Calculated properties

| Compound | Case | Theory | Remark | Result |
|---|---|---|---|---|
| low-density amorphous InGaZnO₄ (5.53 g/cm³) | O atom (bonded to 2 In and 1 Ga; 2.99 Å from the defect) at interstitial H (charge -1; as a hydroxyl; nearest metals Zn at 2.3 Å, In at 2.6 Å, Zn at 2.9 Å, In at 2.9 Å and Ga at 2.9 Å) | DFT (r2SCAN) | such values missed their lab check; a learned potential made the glass; metals trap two of the electrons, and in HSE06 such forms are almost never as stable as charge +1 | electric quadrupole coupling constant C_Q of the O-17 nucleus 5.06 MHz; EFG tensor asymmetry 0.24 |
| In-Ga-Zn oxide (amorphous, 5:1:3 metal atomic ratio) | O atom (neighbours Ga at 1.84 Å (which has 4 O), Ga at 1.91 Å (3 O), In at 2.16 Å (6 O); 3.09 Å from the defect) at an O vacancy (charge 0; the missing O was bonded to 2 In, 1 Ga and 1 Zn; nearest metals Ga at 1.7 Å, Zn at 1.7 Å, In at 2.5 Å, In at 3.0 Å and Ga at 3.5 Å) | DFT (r2SCAN) | such values missed their lab check; a learned potential made the glass | electric quadrupole coupling constant C_Q of the O-17 nucleus 4.98 MHz; EFG tensor asymmetry 0.46 |
| a-Ga-Zn-O (cation ratio Ga:Zn = 1:5) | O atom (bonded to 2 Ga and 2 Zn; 3.99 Å from the defect) at interstitial H (charge -1; as a hydroxyl; nearest metals Ga at 2.4 Å, Zn at 2.5 Å, Zn at 2.5 Å, Zn at 2.6 Å and Zn at 3.0 Å) | DFT (r2SCAN) | such values missed their lab check; a learned potential made the glass; it may ionize in a larger cell; metals trap two of the electrons, and in HSE06 such forms are almost never as stable as charge +1; includes a lasting rearrangement of the glass | electric quadrupole coupling constant C_Q of the O-17 nucleus -2.47 MHz; EFG tensor asymmetry 0.56 |
| In-Ga-Zn oxide (amorphous, 2:2:1 metal atomic ratio) | O atom (bonded to 1 In and 2 Ga at 1.83 to 2.16 Å), defect-free, melt-quenched sample 8 | HSE06 on r²SCAN geometries | such values missed their lab check; a learned potential made the glass | electric quadrupole coupling constant C_Q of the O-17 nucleus 5.64 MHz |